First-principles data

When the Al–Ga complex (Al_Sn–Ga_Sn) in rutile SnO₂ (charge -1, spin 1/2, about Cs symmetry, nucleus: Sn with 6 O at 2.06 to 2.09 Å, 4.75 Å from the atom with the most spin) is calculated with PBEsol on HSE06 geometries (remark: the isotropic part lacks core polarization), the isotropic ¹¹⁹Sn hyperfine coupling constant A_iso is 30.5 MHz and the ¹¹⁹Sn dipolar hyperfine coupling T (A∥ = a_iso + 2T) is 0.53 MHz.